Relaxed structures from a DFT study of RuCp2 adsorbed on bare Co(0001)

They can include metastable forms and reference structures, such as a clean host or a free molecule. Learned potentials proposed many of the starting structures, and made any amorphous part.

A slab (C10Co64H10Ru, net moment 115.6 μB), relaxed in r2SCAN+rVV10 with the first 32 atoms held:
85
Lattice="9.8533 0 0 -4.9267 8.5332 0 0 0 27" pbc="T T F"
Co 0 1.422 5
Co 2.463 1.422 5
Co 4.927 1.422 5
Co 7.39 1.422 5
Co -1.232 3.555 5
Co 1.232 3.555 5
Co 3.695 3.555 5
Co 6.158 3.555 5
Co -2.463 5.689 5
Co 0 5.689 5
Co 2.463 5.689 5
Co 4.927 5.689 5
Co -3.695 7.822 5
Co -1.232 7.822 5
Co 1.232 7.822 5
Co 3.695 7.822 5
Co 1.232 0.711 7.001
Co 3.695 0.711 7.001
Co 6.158 0.711 7.001
Co 8.622 0.711 7.001
Co 0 2.844 7.001
Co 2.463 2.844 7.001
Co 4.927 2.844 7.001
Co 7.39 2.844 7.001
Co -1.232 4.978 7.001
Co 1.232 4.978 7.001
Co 3.695 4.978 7.001
Co 6.158 4.978 7.001
Co -2.463 7.111 7.001
Co 0 7.111 7.001
Co 2.463 7.111 7.001
Co 4.927 7.111 7.001
Co -0.035 1.448 9.04
Co 4.867 1.432 9.044
Co 7.338 1.458 9.038
Co -0.041 5.696 9.042
Co 2.405 5.712 9.022
Co 4.897 5.712 9.039
Co 1.187 7.845 9.044
Co 3.651 7.843 9.033
Co -3.723 7.857 9.049
Co 2.451 1.453 9.15
Co -1.265 3.576 9.055
Co 1.214 3.56 9.088
Co 3.642 3.569 9.118
Co 6.111 3.594 9.059
Co -2.514 5.718 9.083
Co -1.274 7.847 9.077
Co 8.551 0.731 10.941
Co 0.003 7.085 10.95
Co 4.881 7.159 10.945
Co 6.151 0.714 10.964
Co 1.141 0.76 11.003
Co 4.936 2.809 11.017
Co -0.042 2.852 10.989
Co 7.36 2.866 10.968
Co -1.268 4.99 10.966
Co 1.221 4.985 10.988
Co 6.081 4.99 11.027
Co 3.637 5.074 10.969
Co 2.431 7.14 10.962
Co -2.492 7.155 11.012
Co 3.753 0.678 11.143
Co 2.426 2.893 11.313
C 1.455 0.077 12.887
C 1.375 1.539 12.893
Ru 3.993 3.875 13
C -2.048 8.249 12.976
C 3.634 0.9 13.214
H 6.39 5.713 13.24
H 0.497 2.015 13.325
C 2.735 2.076 13.341
H -1.696 7.27 13.291
H -4.239 7.997 13.349
H 4.622 0.88 13.657
C 5.65 5.181 13.827
H 3.947 6.634 14.01
H 6.67 3.227 14.204
C 4.379 5.675 14.254
H 2.577 2.416 14.371
C 5.817 3.869 14.365
C 3.785 4.688 15.096
C 4.679 3.581 15.156
H 2.827 4.767 15.584
H 4.501 2.653 15.68

A slab (C10Co64H10Ru, net moment 102.8 μB), relaxed in rev-vdW-DF2 with the first 32 atoms held:
85
Lattice="9.8918 0 0 -4.9459 8.5665 0 0 0 27.1053" pbc="T T F"
Co 0 1.428 5.019
Co 2.473 1.428 5.019
Co 4.946 1.428 5.019
Co 7.419 1.428 5.019
Co -1.237 3.569 5.019
Co 1.237 3.569 5.019
Co 3.709 3.569 5.019
Co 6.182 3.569 5.019
Co -2.473 5.711 5.019
Co 0 5.711 5.019
Co 2.473 5.711 5.019
Co 4.946 5.711 5.019
Co -3.709 7.853 5.019
Co -1.237 7.853 5.019
Co 1.237 7.853 5.019
Co 3.709 7.853 5.019
Co 1.237 0.714 7.028
Co 3.709 0.714 7.028
Co 6.182 0.714 7.028
Co 8.656 0.714 7.028
Co 0 2.855 7.028
Co 2.473 2.855 7.028
Co 4.946 2.855 7.028
Co 7.419 2.855 7.028
Co -1.237 4.997 7.028
Co 1.237 4.997 7.028
Co 3.709 4.997 7.028
Co 6.182 4.997 7.028
Co -2.473 7.139 7.028
Co 0 7.139 7.028
Co 2.473 7.139 7.028
Co 4.946 7.139 7.028
Co 0.003 1.43 9.046
Co 2.45 5.704 9.029
Co 4.955 5.706 9.042
Co 3.705 7.848 9.036
Co -3.697 7.859 9.048
Co 2.494 1.428 9.107
Co 4.92 1.409 9.062
Co 7.407 1.43 9.053
Co -1.23 3.565 9.07
Co 1.257 3.553 9.105
Co 3.7 3.556 9.113
Co 6.178 3.577 9.065
Co -2.478 5.707 9.083
Co -0.003 5.693 9.061
Co -1.237 7.846 9.06
Co 1.236 7.85 9.054
Co 1.183 0.744 11.005
Co 6.192 0.701 10.998
Co 8.614 0.712 10.968
Co 5.008 2.805 11.031
Co -0.008 2.854 11.025
Co 7.424 2.853 11.001
Co -1.237 4.987 11.003
Co 1.246 5.009 11.028
Co 6.144 4.989 11.044
Co 3.688 5.091 10.967
Co -2.458 7.142 11.013
Co 0.036 7.109 10.978
Co 2.473 7.147 10.987
Co 4.942 7.163 10.955
Co 3.761 0.651 11.135
Co 2.489 2.88 11.228
C 1.372 1.691 12.846
C 1.371 0.228 12.908
C -2.174 8.349 12.948
Ru 4.07 3.931 12.982
C 3.613 0.931 13.156
H 0.515 2.238 13.266
C 2.77 2.158 13.288
H 6.416 5.833 13.315
H -1.872 7.351 13.292
H -4.379 8.223 13.381
H 4.587 0.857 13.643
C 5.674 5.266 13.877
H 3.922 6.68 14.048
H 6.738 3.318 14.226
H 2.614 2.486 14.332
C 4.374 5.719 14.281
C 5.859 3.938 14.383
C 4.705 3.599 15.14
C 3.781 4.692 15.082
H 4.539 2.649 15.644
H 2.803 4.738 15.556

A slab (C10Co64H10Ru, net moment 106.2 μB), relaxed in vdW-DF2 with the first 32 atoms held:
85
Lattice="10.2031 0 0 -5.1016 8.8362 0 0 0 27.9585" pbc="T T F"
Co 0 1.472 5.178
Co 2.55 1.472 5.178
Co 5.102 1.472 5.178
Co 7.652 1.472 5.178
Co -1.276 3.681 5.178
Co 1.276 3.681 5.178
Co 3.826 3.681 5.178
Co 6.377 3.681 5.178
Co -2.55 5.891 5.178
Co 0 5.891 5.178
Co 2.55 5.891 5.178
Co 5.102 5.891 5.178
Co -3.826 8.1 5.178
Co -1.276 8.1 5.178
Co 1.276 8.1 5.178
Co 3.826 8.1 5.178
Co 1.276 0.736 7.249
Co 3.826 0.736 7.249
Co 6.377 0.736 7.249
Co 8.928 0.736 7.249
Co 0 2.945 7.249
Co 2.55 2.945 7.249
Co 5.102 2.945 7.249
Co 7.652 2.945 7.249
Co -1.276 5.155 7.249
Co 1.276 5.155 7.249
Co 3.826 5.155 7.249
Co 6.377 5.155 7.249
Co -2.55 7.363 7.249
Co 0 7.363 7.249
Co 2.55 7.363 7.249
Co 5.102 7.363 7.249
Co 7.652 1.472 9.335
Co -1.265 3.673 9.347
Co 6.378 3.677 9.348
Co 5.103 5.874 9.33
Co -1.263 8.092 9.349
Co 3.824 8.088 9.325
Co 0.028 1.457 9.363
Co 2.55 1.46 9.4
Co 5.097 1.472 9.355
Co 1.299 3.674 9.373
Co 3.828 3.664 9.422
Co -2.544 5.883 9.351
Co 0.008 5.879 9.36
Co 2.55 5.874 9.352
Co -3.812 8.119 9.358
Co 1.282 8.094 9.35
Co 8.89 0.727 11.305
Co -0.013 2.949 11.331
Co 7.67 2.933 11.338
Co -1.27 5.144 11.35
Co 6.374 5.142 11.329
Co 0.024 7.348 11.345
Co -2.532 7.356 11.319
Co 2.552 7.361 11.339
Co 5.093 7.363 11.282
Co 3.873 0.714 11.361
Co 6.394 0.725 11.351
Co 5.17 2.905 11.444
Co 1.275 5.153 11.38
Co 3.81 5.2 11.397
Co 1.251 0.741 11.488
Co 2.547 2.947 11.489
Ru 3.976 3.702 13.481
C 1.192 0.188 13.741
C 1.191 1.599 13.722
H 6.532 5.551 13.73
H -4.798 8.41 13.749
H 0.295 2.204 13.779
C -2.602 8.58 14.205
C 2.493 2.085 14.259
C 5.766 5.085 14.33
H -2.294 7.548 14.301
H 4.138 6.633 14.4
C 3.255 0.845 14.531
C 4.51 5.669 14.704
H 4.265 0.812 14.912
H 6.701 3.126 14.878
C 5.872 3.81 14.968
H 2.309 2.74 15.11
C 3.859 4.771 15.598
C 4.701 3.621 15.753
H 2.902 4.933 16.07
H 4.482 2.757 16.36
